magnesium sulphide, (001) film, about 10 Å thick, with Zn for the outermost Mg / PBEsol / computed band gap Eg 0.38 eV
MoSTe, sheet / LDA / computed band gap Eg 1.22 eV
Mn6AlGaC2 (Fm-3m) / r2SCAN / computed band gap Eg 0.00 eV
Rb2HgO2 (Fmmm) / HSE06@PBE / computed band gap Eg 3.69 eV
ZnO (F-43m) / GLLB-SC / computed band gap Eg 2.18 eV [experiment: band gap 3.27 eV (zinc blende)]
K1 Na1 Nb1 O6 Sb1 (F-43m) / HSE06@PBE / computed band gap Eg 4.13 eV
As1 Cs8 I4 Mg4 Sb3 (P1) / AM05 / computed band gap Eg 1.30 eV
ordered Sn0.25Si0.25Ge0.5 (I-42d), (110) surface, 10.3 Å film, hydrogen-capped / PBE+D3 / computed band gap Eg 0.91 eV